crystal; system; theory; remark; result
the gas-phase oxidative addition Ir(hfac)(CO)2 + HI → IrH(hfac)I(CO)2; hfac: hexafluoroacetylacetonate; ωB97M-V//ωB97X-D3(BJ); "this method missed its lab check on transition metals' reaction enthalpies; the path may end in a higher isomer of the product"; "enthalpy change from reactants to products at 298 K -71.0 kJ mol⁻¹; reaction Gibbs energy Δ_rG at 100 °C and 1 bar -10.7 kJ mol⁻¹; reaction Gibbs energy Δ_rG at 200 °C and 1 bar 6.1 kJ mol⁻¹; reaction Gibbs energy Δ_rG at 300 °C and 1 bar 22.9 kJ mol⁻¹; reaction Gibbs energy Δ_rG at 400 °C and 1 bar 39.6 kJ mol⁻¹"
gas-phase protolysis Ru(Me-amd)2(CO)2 + HCl → Ru(Me-amd)Cl(CO)2 + HMe-amd; HMe-amd: N,N'-dimethylacetamidine, Me-amd: N,N'-dimethylacetamidinate; PW6B95-D3(BJ)//ωB97X-D3(BJ) (ωB97X-V for some structures); the same calculation in ωB97M-V missed its lab check on transition metals' reaction enthalpies; enthalpy change from reactants to products at 298 K 24.6 kJ mol⁻¹
protolytic elimination of HBr from TaBr5 + CH3CH2OH to form Ta(CH3CH2O)Br4 in the gas phase; -; ωB97M-V//ωB97X-D3(BJ); this method missed its lab check on transition metals' reaction enthalpies; "enthalpy change from reactants to products at 298 K -50.8 kJ mol⁻¹; reaction Gibbs energy Δ_rG at 100 °C and 1 bar -47.8 kJ mol⁻¹; reaction Gibbs energy Δ_rG at 200 °C and 1 bar -46.4 kJ mol⁻¹; reaction Gibbs energy Δ_rG at 300 °C and 1 bar -45.0 kJ mol⁻¹; reaction Gibbs energy Δ_rG at 400 °C and 1 bar -43.7 kJ mol⁻¹"
bimolecular gas-phase insertion step SiF2 + RuF5 → Ru(SiF3)F4; -; PW6B95-D3(BJ)//ωB97X-D3(BJ); "the same calculation in ωB97M-V missed its lab check on transition metals' reaction enthalpies; a species has a lower, rearranged form"; enthalpy change from reactants to products at 298 K -408.9 kJ mol⁻¹
vapor-phase reaction between the acetylacetonato complex Ir(acac) and CH4 yielding IrH(acac)(CH3); acac: acetylacetonate; PBE0-D3(BJ)//ωB97X-D3(BJ); the same calculation in ωB97M-V missed its lab check on transition metals' reaction enthalpies; enthalpy change from reactants to products at 298 K -142.2 kJ mol⁻¹
vapor-phase reaction between the acetylacetonato complex Cu(acac) and H2O yielding CuH(acac)(OH); acac: acetylacetonate; CCSD(T)//ωB97X-D3(BJ); "the same calculation in ωB97M-V missed its lab check on transition metals' reaction enthalpies; a species has a lower, rearranged form"; enthalpy change from reactants to products at 298 K 69.1 kJ mol⁻¹
Al(CH3CH(CH3)O)(CH3)2(g) + CH3SH(g) → Al(CH3S)(CH3)2(g) + CH3CH(CH3)OH(g); -; PW6B95-D3(BJ)//ωB97X-D3(BJ); -; enthalpy change from reactants to products at 298 K 31.6 kJ mol⁻¹
gas-phase oxidative addition Ir(hfac)(CO) + N2H4 → Ir(hfac)(NH2)2(CO); hfac: hexafluoroacetylacetonate; r²SCAN-D4//ωB97X-D3(BJ); the same calculation in ωB97M-V missed its lab check on transition metals' reaction enthalpies; enthalpy change from reactants to products at 298 K -253.7 kJ mol⁻¹
gas-phase ligand exchange Ir(EtCp)(CO)2 + Al(CH3)3 → Ir(CH3)(CO)2 + Al(EtCp)(CH3)2; -; PW6B95-D3(BJ)//ωB97X-D3(BJ); not checked against measurements; enthalpy change from reactants to products at 298 K 160.8 kJ mol⁻¹
the gas-phase protolysis Ta(CH3)3Cl2 + CH3OH → Ta(CH3O)(CH3)2Cl2 + CH4; -; PBE0-D3(BJ)//ωB97X-D3(BJ); the same calculation in ωB97M-V missed its lab check on transition metals' reaction enthalpies; enthalpy change from reactants to products at 298 K -171.9 kJ mol⁻¹
the gas-phase silylation W(CH3)6 + Si2H6 → W(SiH3)(CH3)5 + SiH3CH3; -; CCSD(T)//ωB97X-D3(BJ); not checked against measurements; enthalpy change from reactants to products at 298 K -52.3 kJ mol⁻¹
gas-phase reaction Hf(MeCp)2(CH3)2 + Si(OH)(CH3)(OSiH3)2 → Hf(OSi(CH3)(OSiH3)2)(MeCp)(CH3)2 + MeCpH; "second reactant: a molecular model of a silanol beside a methyl; surface modeled: a low-k organosilicate; MeCpH: 1-methylcyclopentadiene"; PW6B95-D3(BJ)//ωB97X-D3(BJ); not checked against measurements; enthalpy change from reactants to products at 298 K -14.3 kJ mol⁻¹
gas-phase silylation Ni(Me-amd)2 + SiH4 → Ni(Me-amd)(SiH3) + HMe-amd; HMe-amd: N,N'-dimethylacetamidine, Me-amd: N,N'-dimethylacetamidinate; PW6B95-D3(BJ)//ωB97X-D3(BJ); not checked against measurements; enthalpy change from reactants to products at 298 K 113.5 kJ mol⁻¹
gas-phase protolysis TiHCpCl2 + H2 → TiH2CpCl + HCl; -; r²SCAN-D4//ωB97X-D3(BJ); the same calculation in ωB97M-V missed its lab check on transition metals' reaction enthalpies; enthalpy change from reactants to products at 298 K 194.0 kJ mol⁻¹
the gas-phase reaction MoO2(acac)2 + SiH(NH2)3 → MoH(O)2(acac) + Si(NH2)3(OC(CH3)(CHC(O)(CH3))); "second reactant: a molecular model of a hydride on nitride; surface modeled: silicon nitride; acac: acetylacetonate"; ωB97M-V//ωB97X-D3(BJ); not checked against measurements; "enthalpy change from reactants to products at 298 K 35.6 kJ mol⁻¹; reaction Gibbs energy Δ_rG at 100 °C and 1 bar 25.8 kJ mol⁻¹; reaction Gibbs energy Δ_rG at 200 °C and 1 bar 23.4 kJ mol⁻¹; reaction Gibbs energy Δ_rG at 300 °C and 1 bar 21.1 kJ mol⁻¹; reaction Gibbs energy Δ_rG at 400 °C and 1 bar 18.8 kJ mol⁻¹"
the gas-phase protolysis PtF6 + CH3CH2OH → Pt(CH3CH2O)F5 + HF; -; PBE0-D3(BJ)//ωB97X-D3(BJ); "the same calculation in ωB97M-V missed its lab check on transition metals' reaction enthalpies; strong spin-orbit coupling is left out"; enthalpy change from reactants to products at 298 K -154.6 kJ mol⁻¹